{"formula": "Pt₄Ru₅", "sg": "#139", "xc": "GGA-PBEsol", "DOS near EF (about ±0.2 eV) [states/eV per atom]": 0.875}
{"formula": "CoPt2Ni2", "sg": "R3m", "case": "neutral O interstitial, 35-atom cell", "xc": "r2SCAN+rVV10", "DOS near EF (about ±0.4 eV) [states/eV per atom]": 0.912, "spin polarization near the Fermi level [%]": -54.88, "net magnetic moment of the simulation cell (spin only) [μB]": 29.41, "maximum local spin moment [μB]": 2.120}
{"formula": "Al₃As₄B₃Sb₂", "sg": "#156", "case": "Te at the As position (site 2 of 4), 1 out of 12", "xc": "LDA", "remark": "doubtful", "net magnetic moment of the simulation cell (spin only) [μB]": 0.064, "maximum local spin moment [μB]": 0.013}
{"formula": "EuCl2", "sg": "Pnma", "case": "(010) surface, 8.8 Å film", "xc": "PBEsol+SOC", "surface energy per unit area [J/m²]": 0.2}
{"formula": "Ge₂Mn₂Sr", "sg": "#139", "xc": "PBEsol+DMFT", "largest long-lived d-shell local moment in the paramagnetic state [μB]": 3.445, "instantaneous d-shell moment (maximum over sites) [μB]": 3.610}
{"formula": "Ag₂Ga₂STe₃", "sg": "#5", "case": "Sb at the Te position (site 1 of 2), 1 out of 12", "xc": "LDA", "remark": "doubtful: it includes the strain energy of another functional's geometry", "substitution energy E_sub [eV]": 1.0}
{"formula": "Mo₈Ta₃", "sg": "#12", "case": "(001) surface plane, 11.9 Å thick layer", "xc": "r²SCAN", "mean nearest-neighbor separation [Å]": 2.635, "distance between the top and bottom atomic planes of the slab [Å]": 10.99, "shortest nearest-neighbor distance [Å]": 2.531}
{"formula": "Hf₂Se₆Sn", "case": "vanadium at the Sn position in a sheet, 1 out of 4", "xc": "r²SCAN", "substitution energy E_sub [eV]": -1.2}
{"formula": "MgSn₄Te₅", "sg": "#12", "case": "neutral missing Te atom (site 2 of 3), vs. pure elements, 30 atoms/cell", "xc": "HSE06", "remark": "doubtful: it includes the strain energy of another functional's geometry", "E_f [eV]": 2.1}
{"formula": "AgAuS", "sg": "#11", "case": "As at the S position, 1 out of 12", "xc": "SG4", "remark": "doubtful: it includes the strain energy of another functional's geometry", "substitution energy E_sub [eV]": 1.0}
{"formula": "Ta4AuSiC2", "sg": "P-6m2", "case": "Cu substituting for Au, 1 in 4", "xc": "vdW-DF-C09", "remark": "doubtful: it includes the strain energy of another functional's geometry", "substitution energy E_sub [eV]": 0.9}
{"formula": "BHf₄N₂", "sg": "#63", "case": "neutral missing Hf atom (next to 2 B and 3 N), vs. pure elements, 42 atoms/cell", "xc": "GGA-PBEsol", "E_f [eV]": 3.9}
{"formula": "LaMgSn", "sg": "#139", "case": "(100) surface plane, 9.1 Å thick layer", "xc": "r2SCAN+SOC", "DOS near EF (about ±0.2 eV) [states/eV per atom]": 0.665}
{"formula": "rhombohedral BiFeO3", "sg": "R3c", "xc": "GGA-PBEsol", "unit-cell edge length a [Å]": 5.544, "cell parameter along the c axis [Å]": 13.65, "experiment": "a = 5.58, c = 13.874 Å (rhombohedral R3c, powder, XRD Rietveld)"}
{"formula": "Fe₃Mn₃Ni₂Pt₂", "sg": "#99", "xc": "GGA-PBEsol", "DOS near EF (about ±0.4 eV) [states/eV per atom]": 0.979, "spin polarization near the Fermi level [%]": -7.54, "maximum local spin moment [μB]": 3.510}
{"formula": "Hg2Zn6S5Se3", "sg": "R3m", "case": "neutral S vacancy (site 2 of 5), 48-atom cell", "xc": "HSE06", "computed largest Eg near the Fermi energy [eV]": 0.904, "computed energy gap between occupied and unoccupied states [eV]": 0.904}
{"formula": "Co₂MgNb", "case": "slab model of the (110) surface, ~11 Å thick, outermost Mg replaced by In", "xc": "HSEsol", "computed energy band gap [eV]": 0.0}
{"formula": "CaF₈HfLi₂", "sg": "#82", "case": "Zn at the Li position (site 2 of 2), 1 out of 4", "xc": "LDA", "remark": "doubtful: it includes the strain energy of another functional's geometry", "substitution energy E_sub [eV]": 5.5}
{"formula": "AlAuTi", "sg": "#187", "case": "(11-20) surface plane, 6.5 Å thick layer", "xc": "EAM (force field)", "surface energy per unit area [J/m²]": 1.0}
{"formula": "Ba₂CuO₃", "sg": "#71", "xc": "BEEF-vdW", "DOS near EF (about ±0.4 eV) [states/eV per atom]": 0.132}
{"formula": "HfTi2Al4", "sg": "I4/mmm", "case": "(101) surface, 16.6 Å film", "xc": "r2SCAN+SOC", "surface energy per unit area [J/m²]": 1.9}
{"formula": "As₂BaNiV", "sg": "#119", "case": "(100) surface plane, 4.0 Å thick layer", "xc": "r²SCAN", "surface energy per unit area [J/m²]": 1.0}
{"formula": "BrH₄P", "sg": "#129", "xc": "HISS", "average electron effective mass [m0]": 0.45}
{"formula": "B20 FeSi", "case": "Ru at the Si position, 1 out of 16", "xc": "SOGGA", "remark": "doubtful: it includes the strain energy of another functional's geometry", "substitution energy E_sub [eV]": 3.8}
{"formula": "AgBa₆N", "sg": "#148", "xc": "r2SCAN+SOC", "DOS near EF (about ±0.4 eV) [states/eV per atom]": 1.062}
{"formula": "AgCl₃Cs", "sg": "#139", "case": "neutral missing Cl atom (5-fold site), vs. pure elements, 40 atoms/cell", "xc": "HSE06", "remark": "doubtful: it includes the strain energy of another functional's geometry", "E_f [eV]": 0.4}
{"formula": "Ag₂Ca₄GaIn", "sg": "#166", "xc": "GGA-PBEsol", "lowest Γ-point phonon frequency excluding acoustic modes (imaginary reported as negative) [1/cm]": 55.97}
{"formula": "Ca₃LaSr₂Te₆", "sg": "#12", "case": "K at the Sr position, 1 out of 6", "xc": "r²SCAN", "DOS near EF (about ±0.4 eV) [states/eV per atom]": 0.235}
{"formula": "SrTeF6", "sg": "C2/m", "case": "(100) surface, 8.9 Å film", "xc": "PBEsol+D3(BJ)", "conduction band minimum below the vacuum level [eV]": 2.4}
{"formula": "Ca₂O₄Sn", "sg": "#55", "case": "C at the O position (5-fold site), 1 out of 32", "xc": "MS2", "remark": "doubtful: it includes the strain energy of another functional's geometry", "substitution energy E_sub [eV]": 8.8}
{"formula": "CuRh₂Si", "sg": "#123", "case": "In at the Si position, 1 out of 8", "xc": "r2SCAN+SOC", "DOS near EF (about ±0.4 eV) [states/eV per atom]": 0.513}
{"formula": "4H-CSi", "case": "neutral Co interstitial, 72-atom supercell", "xc": "M08-SO", "remark": "doubtful", "computed largest Eg near the Fermi energy [eV]": 4.497, "computed energy gap between occupied and unoccupied states [eV]": 4.497, "experiment": "undoped CSi (4H, P63mc): band gap = 3.2 eV (298 K)"}